Calculated properties

r2SCAN run on Rh6Sn4B (P6_3/mmc, no. 194) finished: % change in a per 1% change in cell volume = 0.32, percent expansion of the c axis for 1% volume expansion = 0.36
r2SCAN run on Sc2CoSi2 (C2/m) finished: % change in a per 1% change in cell volume = 0.33, percent change in lattice parameter b per 1% change in volume = 0.33, percent expansion of the c axis for 1% volume expansion = 0.35
r2SCAN run on YAuAl (Pnma) finished: % change in a per 1% change in cell volume = 0.37, percent change in lattice parameter b per 1% change in volume = 0.30, percent expansion of the c axis for 1% volume expansion = 0.33
r2SCAN run on Dy5Ni2Sb (I4/mcm, no. 140) finished: % change in a per 1% change in cell volume = 0.28, percent expansion of the c axis for 1% volume expansion = 0.44
r2SCAN run on Mn3Ge (Pmmn, no. 59) finished: % change in a per 1% change in cell volume = 0.31, percent change in lattice parameter b per 1% change in volume = 0.35, percent expansion of the c axis for 1% volume expansion = 0.34
r2SCAN run on scheelite-type ZrGeO4 finished: % change in a per 1% change in cell volume = 0.26, percent expansion of the c axis for 1% volume expansion = 0.48
r2SCAN run on wurtzite GaP (P6_3mc, no. 186) finished: % change in a per 1% change in cell volume = 0.34, percent expansion of the c axis for 1% volume expansion = 0.32
r2SCAN+U run on MnSiO3 (C2/c, no. 15) finished: % change in a per 1% change in cell volume = 0.44, percent change in lattice parameter b per 1% change in volume = 0.42, percent expansion of the c axis for 1% volume expansion = 0.37